Relaxed structures from a DFT study of Mg on Ge's site in GeO2 (P3121)

They can include metastable forms and reference structures, such as a clean host or a free molecule. Learned potentials proposed many of the starting structures, and made any amorphous part.

A periodic cell (Ge41MgO84, charge -2), relaxed in HSE06:
126
Lattice="-2.4936 4.3191 -11.3491 12.4682 -4.3191 0 -9.9746 -8.6383 0" pbc="T T T"
Ge -3.624 -6.259 -11.305
Ge -1.15 -1.902 -11.302
O -4.271 -4.7 -10.854
O -6.778 -0.432 -10.853
O 3.287 -0.415 -10.865
O 8.199 -0.13 -10.874
O 0.771 -4.762 -10.812
O -9.122 -4.741 -10.807
O -1.778 -0.397 -10.771
O 1.261 -7.366 -9.977
O -6.266 -3.006 -9.97
O -1.242 -3.024 -9.967
O 3.734 -2.998 -10.007
O 1.243 1.279 -10.028
O -3.821 -7.214 -9.871
O -3.838 1.357 -9.828
Ge -10.198 -4.373 -9.49
Ge -5.237 -4.312 -9.462
Ge -0.224 -4.324 -9.453
Ge 4.752 -4.293 -9.465
Ge 2.282 -0.005 -9.506
Ge 7.256 0.08 -9.508
Ge -2.839 0.079 -9.434
O 1.271 -1.315 -8.978
O 6.198 -1.214 -8.951
O -6.276 -5.597 -8.926
O -1.249 -5.615 -8.92
O 3.71 -5.576 -8.92
O -3.741 -1.356 -8.947
O -1.238 2.991 -8.919
O -9.229 -3.899 -8.107
O -4.246 -3.929 -8.08
O 0.773 -3.898 -8.087
O 5.757 -3.863 -8.115
O -1.744 0.362 -8.059
O 3.24 0.424 -8.113
O -1.832 -8.191 -8.016
Ge -6.122 -6.682 -7.575
Ge 3.843 -6.683 -7.584
Ge -3.611 -2.388 -7.575
Ge 1.386 -2.353 -7.588
Ge 6.41 -2.318 -7.641
Ge -1.143 1.902 -7.566
Ge -1.151 -6.683 -7.543
O -6.979 -2.584 -7.075
O 3.021 -2.591 -7.061
O -4.5 -6.923 -7.017
O 0.491 -6.907 -7.021
O -1.98 -2.64 -7.034
O 8.004 -2.605 -7.021
O 0.506 1.698 -7.041
O 0.524 -10.368 -6.187
O 2.998 -6.059 -6.191
O -6.988 -6.037 -6.206
O -1.999 -5.992 -6.181
O -4.477 -1.755 -6.195
O 0.511 -1.676 -6.245
O 5.544 -1.711 -6.238
Ge -8.62 -6.292 -5.671
Ge -3.632 -6.257 -5.665
Ge 1.357 -6.263 -5.654
Ge 6.348 -6.287 -5.689
Ge 8.86 -1.956 -5.661
Ge -1.115 -1.946 -5.691
Ge 3.914 -1.937 -5.713
O 5.741 -4.752 -5.162
O -1.752 -0.422 -5.159
O 3.302 -0.396 -5.19
O 3.239 -9.078 -5.127
O -1.704 -9.048 -5.129
O -4.272 -4.732 -5.148
O 0.765 -4.727 -5.127
O -8.728 -7.373 -4.313
O -3.74 -7.332 -4.297
O 1.229 -7.347 -4.295
O -6.315 -3.053 -4.342
O -1.228 -3.016 -4.334
O 3.776 -3.003 -4.344
O 8.711 -3.028 -4.298
Ge 2.242 -8.652 -3.762
Ge -2.707 -8.625 -3.772
Ge 9.709 -4.359 -3.78
Ge -5.267 -4.318 -3.775
Ge 4.769 -4.307 -3.785
Ge 2.28 -0.043 -3.817
Ge -0.196 -4.269 -3.729
O 1.324 -1.397 -3.358
O 8.673 -5.651 -3.293
O -6.277 -5.649 -3.282
O 3.725 -5.588 -3.25
O 1.224 -9.951 -3.242
O -1.225 -5.591 -3.25
O 6.251 -1.292 -3.247
O -6.721 -8.247 -2.434
O -1.722 -8.19 -2.409
O 3.228 -8.194 -2.402
O -4.318 -3.911 -2.4
O 0.855 -3.904 -2.409
O 5.794 -3.903 -2.438
O 10.71 -3.906 -2.43
Ge 1.32 -11.024 -1.857
Ge -6.125 -6.706 -1.907
Ge -1.115 -6.65 -1.876
Ge 3.836 -6.654 -1.875
Ge -3.503 -2.422 -1.917
Ge 6.391 -2.37 -1.881
Ge 1.442 -2.337 -1.859
O -1.899 -2.663 -1.525
O 3.156 -2.614 -1.488
O 2.979 -11.222 -1.38
O -4.487 -6.938 -1.377
O 5.475 -6.914 -1.377
O 8.026 -2.6 -1.354
O 0.512 -6.897 -1.333
O 8.026 -6.061 -0.578
O -4.424 -10.37 -0.5
O 0.482 -10.268 -0.533
O -6.985 -6.068 -0.536
O -2.001 -6.039 -0.513
O 2.986 -6.009 -0.502
O 0.783 -1.617 -0.499
Ge 3.879 -1.968 -0.052
Ge 3.847 -10.627 -0.001
Ge -3.637 -6.275 -0.005
Ge 6.408 -6.272 -0.049
Mg -1.052 -1.832 -0.01

A periodic cell (Ge41MgO84, charge -1, net moment 1 μB), relaxed in HSE06:
126
Lattice="-2.4936 4.3191 -11.3491 12.4682 -4.3191 0 -9.9746 -8.6383 0" pbc="T T T"
Ge 3.867 -2.011 -11.294
Ge -6.113 -1.914 -11.34
Ge -3.577 2.465 -11.279
O -4.315 -4.55 -10.955
O -9.2 -4.733 -10.825
O 0.769 -4.728 -10.814
O 3.224 -0.47 -10.823
O -6.752 -0.383 -10.83
O -1.731 -0.429 -10.833
O 8.316 -0.31 -10.726
O 1.252 -7.343 -9.982
O -4.033 -7.104 -10.014
O 3.649 -3.119 -9.972
O -1.276 -3.039 -9.975
O -3.727 1.319 -9.976
O 1.228 1.289 -9.999
O -6.24 -2.922 -9.929
Ge -10.202 -4.329 -9.458
Ge -5.224 -4.273 -9.5
Ge -2.72 0.01 -9.467
Ge 2.257 -0.002 -9.459
Mg 6.849 0.005 -9.454
Ge 4.731 -4.367 -9.423
Ge -0.239 -4.331 -9.45
O -1.232 -5.653 -8.951
O 3.716 -5.714 -8.973
O -3.744 -1.294 -8.953
O -1.247 2.997 -8.956
O -6.313 -5.504 -8.927
O 5.931 -1.525 -8.913
O 1.222 -1.283 -8.91
O -1.659 -8.331 -8.182
O -9.239 -3.942 -8.06
O -4.205 -3.902 -8.126
O 0.733 -3.89 -8.073
O -1.723 0.403 -8.092
O 3.236 0.466 -8.103
O 5.667 -4.094 -7.984
Ge -1.082 -6.787 -7.636
Ge 3.866 -6.722 -7.563
Ge -6.107 -6.631 -7.621
Ge 6.26 -2.482 -7.574
Ge -3.62 -2.362 -7.584
Ge -1.14 1.952 -7.567
Ge 1.357 -2.359 -7.549
O -4.475 -6.897 -7.089
O 0.562 -6.928 -7.072
O 7.932 -2.699 -7.068
O -6.981 -2.679 -7.005
O -1.985 -2.577 -7.035
O 2.99 -2.606 -7.028
O 0.496 1.721 -7.032
O -1.947 -6.141 -6.252
O -6.955 -6.033 -6.212
O 3.023 -6.036 -6.197
O -4.484 -1.723 -6.214
O 0.503 -1.705 -6.176
O 10.429 -1.732 -6.222
O 5.514 -1.885 -6.089
Ge -8.59 -6.263 -5.686
Ge -3.593 -6.276 -5.726
Ge 1.379 -6.271 -5.688
Ge 6.354 -6.294 -5.671
Ge 8.778 -1.996 -5.733
Ge -1.138 -1.932 -5.658
Ge 3.856 -2.006 -5.637
O -1.805 -9.089 -5.213
O 3.253 -9.052 -5.153
O -4.161 -4.727 -5.171
O 0.762 -4.734 -5.163
O 5.728 -4.774 -5.128
O 3.255 -0.453 -5.135
O -1.743 -0.4 -5.113
O -8.712 -7.325 -4.31
O -3.766 -7.323 -4.345
O 1.246 -7.33 -4.308
O 3.656 -3.088 -4.281
O -6.185 -3.032 -4.287
O -1.259 -3.016 -4.3
O 8.678 -3.021 -4.323
Ge -2.764 -8.643 -3.829
Ge 2.254 -8.643 -3.784
Ge -5.14 -4.321 -3.784
Ge -0.225 -4.314 -3.791
Ge 4.737 -4.346 -3.764
Ge 9.711 -4.29 -3.757
Ge 2.261 -0.002 -3.783
O 1.228 -9.944 -3.278
O -6.175 -5.618 -3.27
O -1.25 -5.617 -3.286
O 6.135 -1.251 -3.277
O 3.741 -5.663 -3.232
O 8.708 -5.61 -3.238
O 1.219 -1.284 -3.247
O -1.751 -8.208 -2.479
O 3.243 -8.252 -2.403
O -6.729 -8.214 -2.41
O -4.148 -3.898 -2.411
O 0.755 -3.894 -2.414
O 5.74 -3.886 -2.419
O 10.669 -3.859 -2.369
Ge 1.306 -10.952 -1.853
Ge -6.102 -6.681 -1.894
Ge -1.147 -6.686 -1.912
Ge 3.877 -6.728 -1.862
Ge 1.371 -2.36 -1.883
Ge -3.595 -2.342 -1.857
Ge 6.349 -2.335 -1.927
O 8.013 -2.456 -1.492
O 0.489 -6.926 -1.377
O 3.02 -2.59 -1.389
O 2.95 -11.224 -1.349
O 5.514 -6.955 -1.345
O -4.477 -6.927 -1.342
O -1.95 -2.474 -1.323
O -6.992 -6.023 -0.553
O -1.999 -5.98 -0.566
O -4.466 -10.365 -0.524
O 0.45 -10.243 -0.527
O 2.997 -6.078 -0.507
O 7.984 -6.047 -0.494
O 0.563 -1.717 -0.487
Ge 3.849 -10.591 -0.002
Ge -1.217 -10.478 -0.014
Ge 1.351 -6.297 0
Ge 3.871 -1.953 -0.008

A periodic cell (Ge41MgO84), relaxed in HSE06:
126
Lattice="-2.4936 4.3191 -11.3491 12.4682 -4.3191 0 -9.9746 -8.6383 0" pbc="T T T"
Ge 1.382 -6.243 -11.347
Ge -1.182 -1.83 -11.321
O -9.08 -4.711 -10.805
O 0.752 -4.71 -10.827
O -6.693 -0.563 -10.752
O 3.308 -0.447 -10.812
O -1.839 -0.301 -10.794
O 7.321 0.528 -10.762
O -4.034 -5.482 -10.296
O -6.081 -3.307 -10.198
O 8.689 -1.622 -10.065
O 1.232 -7.365 -10.025
O 3.758 -3.066 -9.979
O -1.313 -2.975 -10.005
O 1.254 1.285 -9.989
O -4.162 1.334 -9.859
Ge -10.17 -4.324 -9.511
Ge -0.282 -4.277 -9.49
Ge 2.263 -0.028 -9.484
Ge -2.855 0.143 -9.451
Ge -5.165 -4.52 -9.39
Ge 4.749 -4.381 -9.448
Ge 7.539 -0.432 -9.318
O -1.262 -5.638 -9.008
O 1.236 -1.337 -8.989
O -3.848 -1.204 -8.964
O -1.193 3.003 -8.986
O 3.69 -5.658 -8.941
O -6.355 -5.613 -8.772
O 6.156 -1.278 -8.756
O -9.275 -3.904 -8.07
O -4.204 -3.861 -8.103
O 0.665 -3.878 -8.082
O 3.229 0.35 -8.08
O -1.857 0.523 -8.079
O -1.636 -8.243 -8.042
O 5.713 -3.968 -8.048
Ge 3.831 -6.701 -7.552
Ge -1.106 -6.644 -7.594
Ge 1.333 -2.353 -7.58
Ge -3.664 -2.29 -7.607
Ge -1.123 2.014 -7.569
Ge -6.157 -6.77 -7.49
Ge 6.3 -2.457 -7.451
O -4.477 -6.964 -7.074
O 0.535 -6.803 -7.07
O -6.979 -2.59 -7.081
O -2.012 -2.46 -7.1
O 2.958 -2.62 -7.024
O 7.967 -2.604 -6.971
O 0.491 1.723 -7.004
O 0.48 -1.625 -6.251
O 0.493 -10.253 -6.234
O -2.005 -6.032 -6.241
O 3.021 -6.017 -6.172
O -4.511 -1.688 -6.21
O -6.964 -6.15 -6.088
O 5.461 -1.805 -6.091
Ge -3.63 -6.302 -5.693
Ge 6.321 -6.269 -5.687
Ge 1.365 -6.178 -5.672
Ge -1.145 -1.89 -5.701
Ge -8.629 -6.275 -5.627
Ge 3.793 -1.973 -5.637
Ge 8.871 -1.924 -5.634
O 3.329 -8.998 -5.161
O -4.293 -4.778 -5.201
O 3.27 -0.382 -5.18
O -1.75 -9.036 -5.13
O 5.701 -4.74 -5.146
O 0.793 -4.643 -5.127
O -1.731 -0.37 -5.085
O -1.284 -3.003 -4.382
O -8.791 -7.345 -4.264
O -3.753 -7.35 -4.304
O 1.209 -7.305 -4.347
O -6.296 -3.045 -4.346
O 3.676 -3.035 -4.269
O 8.813 -2.934 -4.216
Ge 2.282 -8.562 -3.842
Ge -5.278 -4.351 -3.826
Ge 4.72 -4.324 -3.764
Ge 2.257 -0.001 -3.808
Ge -2.719 -8.629 -3.742
Ge 9.711 -4.338 -3.724
Ge -0.207 -4.209 -3.75
O 1.321 -9.967 -3.449
O 1.337 -1.4 -3.409
O -6.304 -5.644 -3.284
O -1.225 -5.558 -3.312
O 8.586 -5.558 -3.265
O 3.701 -5.631 -3.246
O 6.297 -1.323 -3.183
O -4.303 -3.934 -2.459
O -6.75 -8.228 -2.416
O -1.715 -8.168 -2.395
O 3.145 -8.182 -2.379
O 5.737 -3.93 -2.408
O 0.775 -3.831 -2.375
O 10.749 -3.89 -2.313
Ge 1.426 -10.898 -2.007
Ge -3.604 -2.418 -1.956
Ge -6.122 -6.693 -1.908
Ge -1.095 -6.606 -1.94
Ge 1.441 -2.278 -1.874
Ge 3.794 -6.654 -1.84
Ge 6.398 -2.431 -1.843
O -1.972 -2.474 -1.585
O 2.995 -11.218 -1.36
O -4.474 -6.927 -1.42
O 0.533 -6.808 -1.383
O 3.106 -2.613 -1.402
O 5.421 -6.954 -1.33
O 8.017 -2.804 -1.314
O 0.478 -10.14 -0.764
Mg -1.131 -1.032 -0.751
O 0.709 -1.371 -0.658
O -1.96 -6.018 -0.551
O -4.389 -10.411 -0.456
O 7.991 -6.137 -0.546
O -6.958 -6.025 -0.528
O 2.964 -5.947 -0.478
Ge -0.894 -10.927 -0.051
Ge -3.576 -6.364 -0.038
Ge 6.366 -6.322 -0.011
Ge 3.907 -1.958 -0.01

A periodic cell (Ge41MgO84, charge +1, net moment 3 μB), relaxed in HSE06:
126
Lattice="-2.4936 4.3191 -11.3491 12.4682 -4.3191 0 -9.9746 -8.6383 0" pbc="T T T"
Ge -3.635 -6.268 -11.336
Mg 1.449 -6.178 -11.284
Ge -6.017 -1.953 -11.326
Ge 3.857 -1.965 -11.343
Ge 1.359 2.406 -11.318
O -6.701 -0.432 -10.853
O 8.187 -0.413 -10.872
O -9.244 -4.703 -10.804
O -4.217 -4.721 -10.822
O 3.248 -0.428 -10.825
O -1.749 -0.34 -10.825
O 0.795 -4.437 -10.615
O -3.753 -7.324 -9.963
O 3.72 -3.065 -9.998
O -6.209 -3.008 -9.963
O -1.401 -2.95 -9.996
O -3.774 1.329 -9.967
O 1.247 1.322 -9.957
O 1.15 -7.382 -9.924
Ge 4.773 -4.344 -9.475
Ge 2.265 0.017 -9.457
Ge 7.239 -0.005 -9.471
Ge -10.292 -4.323 -9.433
Ge -5.203 -4.323 -9.439
Ge -2.744 0.036 -9.436
Ge -0.408 -4.152 -9.275
O 3.737 -5.67 -9.019
O -6.222 -5.626 -8.928
O -1.306 -5.567 -8.901
O -3.769 -1.28 -8.945
O 1.238 -1.286 -8.927
O 6.208 -1.298 -8.942
O -1.229 2.919 -8.931
O -1.713 -8.228 -8.123
O -9.247 -3.938 -8.068
O -4.202 -3.898 -8.082
O 5.735 -3.916 -8.094
O 3.259 0.41 -8.081
O 0.691 -3.821 -7.99
O -1.755 0.382 -8.046
Ge -6.098 -6.694 -7.557
Ge -1.105 -6.704 -7.574
Ge 3.846 -6.712 -7.607
Ge 6.358 -2.375 -7.582
Ge -3.618 -2.345 -7.574
Ge 1.384 -2.285 -7.514
Ge -1.113 1.914 -7.527
O 0.534 -6.899 -7.054
O -6.972 -2.581 -7.09
O -1.964 -2.591 -7.072
O 8.002 -2.606 -7.078
O -4.461 -6.938 -7.029
O 3.013 -2.597 -7.032
O 0.512 1.666 -6.963
O 0.509 -10.368 -6.174
O -1.948 -6.079 -6.184
O -6.952 -6.033 -6.191
O 3.019 -6.007 -6.24
O -4.478 -1.71 -6.2
O 5.524 -1.738 -6.191
O 0.513 -1.636 -6.158
Ge -3.591 -6.277 -5.675
Ge 6.337 -6.26 -5.709
Ge 1.391 -6.244 -5.687
Ge 3.889 -1.962 -5.664
Ge 8.833 -1.955 -5.694
Ge -1.132 -1.935 -5.682
Ge -8.581 -6.266 -5.643
O -1.763 -9.056 -5.175
O -4.164 -4.708 -5.192
O 0.778 -4.71 -5.153
O 5.732 -4.733 -5.153
O -1.801 -0.417 -5.175
O 3.257 -0.419 -5.171
O 3.292 -9.04 -5.114
O -3.744 -7.314 -4.272
O 1.266 -7.308 -4.305
O -6.257 -3.03 -4.349
O -1.254 -3.002 -4.314
O 3.734 -3.012 -4.286
O 8.654 -3.019 -4.32
O -8.669 -7.29 -4.226
Ge -2.716 -8.637 -3.781
Ge 2.272 -8.612 -3.776
Ge 9.639 -4.357 -3.829
Ge -5.174 -4.28 -3.849
Ge -0.224 -4.298 -3.79
Ge 4.753 -4.322 -3.773
Ge 2.289 -0.015 -3.787
O -6.154 -5.648 -3.359
O 1.237 -9.935 -3.302
O 8.653 -5.671 -3.284
O -1.255 -5.602 -3.282
O 3.73 -5.634 -3.258
O 1.25 -1.282 -3.237
O 6.213 -1.273 -3.24
O -6.634 -8.255 -2.437
O -1.682 -8.223 -2.439
O -4.248 -3.923 -2.42
O 0.756 -3.89 -2.408
O 5.741 -3.898 -2.403
O 10.619 -3.931 -2.442
O 3.208 -8.233 -2.341
Ge -5.858 -6.764 -2.078
Ge 1.224 -11.025 -1.965
Ge -1.092 -6.674 -1.924
Ge 3.845 -6.67 -1.868
Ge -3.629 -2.386 -1.89
Ge 1.373 -2.359 -1.87
Ge 6.34 -2.354 -1.878
O 2.937 -11.279 -1.452
O -4.319 -7.007 -1.366
O 0.554 -6.878 -1.403
O 5.476 -6.948 -1.351
O -1.988 -2.614 -1.382
O 7.99 -2.582 -1.371
O 3.006 -2.59 -1.339
O -6.751 -5.881 -0.756
O 0.512 -10.365 -0.532
O -4.479 -10.341 -0.503
O 7.986 -6.056 -0.521
O -1.9 -6.025 -0.519
O 3 -6.019 -0.487
O 0.491 -1.686 -0.529
Ge 1.34 -6.188 -0.014
Ge -1.141 -1.95 -0.008

A periodic cell (Ge41MgO84, charge +2, net moment 4 μB), relaxed in HSE06:
126
Lattice="-2.4936 4.3191 -11.3491 12.4682 -4.3191 0 -9.9746 -8.6383 0" pbc="T T T"
Ge -3.597 -6.269 -11.323
Ge 3.798 -2.053 -11.324
Ge -6.024 -1.988 -11.316
Ge -3.621 2.388 -11.327
Ge 1.373 2.352 -11.346
O -6.815 -0.498 -10.894
O 3.136 -0.517 -10.886
O -9.203 -4.73 -10.838
O -4.217 -4.734 -10.811
O 0.715 -4.693 -10.82
O -1.795 -0.368 -10.784
O 8.239 -0.381 -10.831
O -3.743 -7.324 -9.952
O 1.339 -7.219 -9.973
O 3.715 -3.11 -9.958
O -1.272 -3.029 -10.042
O 1.217 1.293 -9.973
O -6.204 -3.023 -9.939
O -3.794 1.337 -9.948
Ge 2.217 -0.032 -9.476
Ge 4.784 -4.38 -9.437
Ge -10.164 -4.322 -9.447
Ge -5.199 -4.347 -9.42
Ge -0.31 -4.294 -9.374
Ge -2.782 0.038 -9.402
Ge 7.248 0 -9.448
O 6.23 -1.322 -8.971
O -1.234 3.023 -8.951
O 3.755 -5.665 -8.903
O -6.249 -5.628 -8.906
O -1.3 -5.623 -8.924
O -3.785 -1.287 -8.898
O 1.197 -1.334 -8.944
O -1.737 -8.233 -8.072
O -4.193 -3.926 -8.065
O 0.736 -3.91 -8.058
O 5.81 -3.934 -8.114
O -1.77 0.449 -8.05
O 3.239 0.379 -8.129
O -9.231 -3.906 -8.042
Ge -6.133 -6.73 -7.563
Ge 6.382 -2.375 -7.591
Ge -1.165 -6.689 -7.536
Ge 3.884 -6.699 -7.514
Ge -3.612 -2.375 -7.546
Ge 1.363 -2.362 -7.549
Ge -1.14 1.985 -7.549
O 0.496 -6.861 -7.056
O -1.951 -2.581 -7.072
O 3.008 -2.624 -7.068
O -4.5 -6.994 -7.032
O -6.957 -2.643 -6.98
O 8.013 -2.599 -7.043
O 0.484 1.711 -6.984
O 0.507 -10.277 -6.194
O -6.973 -6.094 -6.167
O -2.033 -6.043 -6.172
O 3.009 -6.012 -6.175
O 0.527 -1.705 -6.174
O 5.51 -1.716 -6.233
O -4.442 -1.78 -6.134
Ge -3.67 -6.322 -5.662
Ge 1.351 -6.186 -5.701
Ge -1.124 -1.93 -5.681
Ge 3.87 -1.933 -5.725
Ge 8.845 -1.917 -5.675
Ge -8.612 -6.274 -5.64
Ge 6.377 -6.282 -5.632
O -1.776 -9.027 -5.161
O -4.372 -4.814 -5.156
O 0.731 -4.663 -5.161
O 5.783 -4.714 -5.174
O -1.741 -0.387 -5.179
O 3.201 -0.404 -5.225
O 3.29 -9.032 -5.099
O -3.802 -7.349 -4.253
O 1.228 -7.242 -4.307
O -1.289 -2.975 -4.295
O 3.765 -2.955 -4.315
O 8.74 -2.972 -4.289
O -8.687 -7.275 -4.194
O 6.21 -7.308 -4.219
Ge -2.733 -8.64 -3.761
Ge 2.195 -8.578 -3.838
Ge -0.265 -4.277 -3.78
Ge 9.741 -4.303 -3.807
Ge 4.811 -4.236 -3.82
Ge 2.266 -0.033 -3.813
Ge -5.24 -4.313 -3.75
O 1.165 -9.858 -3.299
O -1.283 -5.592 -3.277
O 3.77 -5.554 -3.315
O 8.717 -5.585 -3.252
O 1.225 -1.283 -3.239
O 6.236 -1.311 -3.229
O -6.316 -5.508 -2.991
O -6.619 -8.31 -2.477
O 10.783 -3.878 -2.455
O -1.703 -8.213 -2.421
O 3.186 -8.125 -2.408
O -4.174 -3.918 -2.441
O 0.732 -3.89 -2.402
O 5.767 -3.914 -2.404
Ge 1.291 -10.945 -1.952
Ge -5.887 -6.861 -1.948
Ge -1.118 -6.661 -1.917
Ge 3.773 -6.513 -1.909
Ge -3.613 -2.362 -1.91
Ge 1.36 -2.362 -1.871
Ge 6.39 -2.378 -1.862
O 3.07 -10.93 -1.543
O -4.277 -7.029 -1.396
O 0.533 -6.874 -1.405
O 3.005 -2.603 -1.371
O 8.038 -2.6 -1.359
O -1.996 -2.576 -1.342
Mg 4.306 -9.237 -1.167
O 5.247 -7.206 -1.189
O 7.867 -6.085 -0.604
O -4.457 -10.393 -0.491
O 0.552 -10.355 -0.509
O -6.767 -6.185 -0.489
O -1.909 -6.02 -0.495
O 2.94 -5.916 -0.525
O 0.51 -1.694 -0.506
Ge 1.298 -6.195 -0.003

A periodic cell (Ge41MgO84, charge +1, net moment 3 μB), relaxed in HSE06:
126
Lattice="-2.4936 4.3191 -11.3491 12.4682 -4.3191 0 -9.9746 -8.6383 0" pbc="T T T"
Ge -3.614 -6.277 -11.336
Ge 3.804 -2.052 -11.333
O -9.158 -4.732 -10.851
O 3.144 -0.514 -10.891
O 8.211 -0.388 -10.859
O -4.227 -4.739 -10.832
O 0.695 -4.633 -10.792
O -6.688 -0.433 -10.845
O -1.808 -0.371 -10.808
O 1.285 -7.243 -10.149
O -3.755 -7.328 -9.96
O 3.744 -3.085 -9.95
O -6.212 -3.008 -9.953
O -1.304 -3.01 -10.012
O 1.212 1.281 -9.985
O -3.794 1.352 -9.969
Ge 4.806 -4.373 -9.453
Ge -10.171 -4.251 -9.525
Ge 2.223 -0.032 -9.484
Ge 7.242 -0.003 -9.464
Ge -5.209 -4.328 -9.446
Ge -0.324 -4.271 -9.354
Ge -2.777 0.06 -9.419
O 6.225 -1.316 -8.964
O -1.253 3.109 -8.975
O -6.241 -5.622 -8.929
O -1.293 -5.623 -8.921
O 3.778 -5.644 -8.904
O -3.774 -1.256 -8.887
O 1.212 -1.337 -8.942
O -1.729 -8.232 -8.098
O -9.23 -3.896 -8.098
O -4.186 -3.913 -8.098
O 5.795 -3.926 -8.093
O 3.248 0.387 -8.141
O -1.742 0.502 -8.096
O 0.716 -3.897 -8.03
Ge -6.122 -6.72 -7.583
Ge -3.611 -2.368 -7.556
Ge 6.383 -2.376 -7.588
Ge -1.121 2.046 -7.597
Ge -1.166 -6.693 -7.537
Ge 3.893 -6.708 -7.545
Ge 1.375 -2.356 -7.541
O -4.486 -6.977 -7.056
O 0.494 -6.888 -7.06
O -1.951 -2.583 -7.077
O 3.016 -2.62 -7.057
O 8.024 -2.593 -7.064
O -6.955 -2.672 -6.99
O 0.5 1.756 -7.033
O 0.521 -10.273 -6.214
O -6.961 -6.083 -6.191
O -2.028 -6.042 -6.178
O 3.016 -6.04 -6.19
O 0.528 -1.697 -6.175
O 5.523 -1.719 -6.222
O -4.449 -1.789 -6.145
Ge -8.598 -6.283 -5.659
Ge -3.669 -6.319 -5.667
Ge 1.365 -6.225 -5.705
Ge -1.119 -1.942 -5.684
Ge 3.882 -1.935 -5.71
Ge 8.863 -1.924 -5.693
Ge 6.375 -6.326 -5.632
O -1.758 -9.04 -5.168
O 5.773 -4.759 -5.174
O 0.743 -4.702 -5.165
O -1.75 -0.406 -5.181
O 3.221 -0.409 -5.216
O 3.296 -9.047 -5.103
O -4.351 -4.811 -5.149
O -3.79 -7.374 -4.289
O -8.702 -7.315 -4.251
O 1.246 -7.277 -4.308
O -1.277 -3.002 -4.311
O 3.768 -2.985 -4.32
O 8.738 -2.99 -4.316
O -6.26 -3.029 -4.226
Ge -2.739 -8.658 -3.779
Ge 2.214 -8.613 -3.826
Ge -0.254 -4.303 -3.788
Ge 4.801 -4.277 -3.825
Ge 9.721 -4.329 -3.816
Ge 2.307 -0.009 -3.786
Ge -5.276 -4.387 -3.74
O 1.171 -9.892 -3.301
O -1.273 -5.615 -3.282
O 3.748 -5.579 -3.303
O 8.698 -5.618 -3.281
O 1.253 -1.287 -3.264
O 6.244 -1.346 -3.259
O -6.337 -5.597 -3.074
O -6.59 -8.309 -2.468
O -1.712 -8.237 -2.435
O 3.191 -8.165 -2.388
O -4.209 -3.945 -2.435
O 0.742 -3.895 -2.418
O 5.765 -3.942 -2.417
O 10.732 -3.905 -2.447
Ge 1.281 -10.981 -1.947
Ge -1.136 -6.686 -1.917
Ge 3.771 -6.549 -1.9
Ge -3.638 -2.391 -1.929
Ge 1.367 -2.358 -1.896
Ge 6.383 -2.401 -1.883
Ge -6.029 -6.81 -1.779
O 3.057 -10.978 -1.633
O -4.336 -6.996 -1.403
O 0.517 -6.901 -1.401
O -2.011 -2.586 -1.371
O 3 -2.624 -1.369
O 8.031 -2.619 -1.373
O 5.26 -7.189 -1.197
Mg 4.289 -9.313 -1.089
O 7.869 -6.072 -0.622
O 0.534 -10.37 -0.516
O -1.924 -6.05 -0.503
O 2.926 -5.952 -0.52
O 5.523 -1.789 -0.503
O 0.496 -1.701 -0.538
O -6.864 -6.163 -0.443
Ge -3.572 -6.295 0
Ge 1.28 -6.21 -0.004
Ge 3.868 -1.973 -0.007
Ge -1.141 -1.931 -0.013
